Calculated properties

LDA on r2SCAN+rVV10 geometries gives a freestanding HfO$_{2}$ membrane with (010) faces and 6 cation layers, derived from the polar oIII polymorph (Pca2_1) (polar axis ∥ c, uncapped, with in-plane lattice relaxation, areas quoted as cut) (remark: not checked against measurements) a surface energy σ (mean of both faces) of 2.13 J/m², an energy difference E − E$_{m}$ (m: bulk monoclinic P21/c phase) of 631.0 meV per cation, an energy of the parent bulk crystal relative to the bulk monoclinic (P21/c) phase of 48.6 meV per cation and a magnitude of the vacuum-level offset between the two faces of 0.00 eV.
r2SCAN on r2SCAN+rVV10 geometries gives a free-standing (101) film of 2 cation layers cut from tetragonal (P42/nmc) Hf0.5Zr0.5O2 (indexed on a 3.6 × 3.6 × 5.2 Å cell, Hf and Zr in alternate planes, with 4 H2O taken up on each face per 45 Å² cell) (remark: the same calculation in r2SCAN+rVV10 missed its lab check) a surface energy σ (mean of both faces, relative to the crystal and free H2O at 0 K) of -0.35 J/m² and a reaction energy per H$_{2}$O taken up by the bare film (negative if exothermic) of -1.103 eV.
r2SCAN+rVV10 predicts that a free-standing (100) film of 6 cation layers cut from monoclinic (P21/c) ZrO2 (2×1 cell, bare) (remark: not checked against measurements) has a surface energy σ (mean of both faces) of 1.95 J/m², an energy difference E − E$_{m}$ (m: bulk monoclinic P21/c phase) of 562.1 meV per cation and a magnitude of the vacuum-level offset between the two faces of 0.00 eV.